{"formula": "wurtzite cadmium monosulfide", "case": "N atom occupying a S lattice site (N_S)", "xc": "r²SCAN+rVV10", "remark": "the spin is unsure", "unpaired-spin count for q = +3": 2, "unpaired-spin count for q = +2": 1, "unpaired-spin count for q = +1": 0.0, "unpaired-spin count for q = 0": 1, "unpaired-spin count for q = -1": 0.0}
{"formula": "Si (elemental silicon)", "sg": "Fd-3m", "case": "K_i at the 30° Shockley partial, Burgers vector 1/6⟨112⟩, line along ⟨110⟩, glide plane (111), core structure: glide set, with its core atoms paired along the line, one defect per 15.4 Å of line", "xc": "r2SCAN", "shortest interatomic distance from K in the bulk crystal (charge state +1) [Å]": 2.59, "Lowdin charge of K, bulk defect in charge state +1 [e]": 0.85}
{"formula": "gas-phase reaction GeMe3Et → GeMe3 + Et", "xc": "a collision-limit estimate on ωB97M-V//PBE0-D3(BJ)", "remark": "not checked against measurements", "maximum possible log10 k∞ at 200 °C, k∞ in s⁻¹": -15.6, "maximum possible log10 k∞ at 300 °C, k∞ in s⁻¹": -9.4, "maximum possible log10 k∞ at 400 °C, k∞ in s⁻¹": -5.1}
{"formula": "HfZrO4 (hafnium zirconate)", "sg": "Pc", "case": "pair made of an O interstitial and an interstitial H atom (O_i–H_i), polar orthorhombic phase, Hf and Zr in alternate (001) planes, charge 0, spin 1/2, about C1 symmetry, nucleus: O with 1 H at 0.99 Å, 1 Hf at 2.14 Å and 2 Zr at 2.22 to 2.39 Å, part of the defect, 2.3 Å from the atom with the most spin", "xc": "PBEsol on HSE06 geometries", "remark": "this charge is never the stable one", "¹⁷O A_iso [MHz]": -9.36, "oxygen-17 anisotropic hyperfine constant b, defined by A∥ = a + 2b [MHz]": -3.87, "nuclear quadrupole coupling constant of ¹⁷O [MHz]": -4.03, "Voronoi spin population of the atom [electrons]": 0.021}